Calculated properties

* Pd2PtZn3 in P4/mmm: r2SCAN formation energy -0.61 eV/atom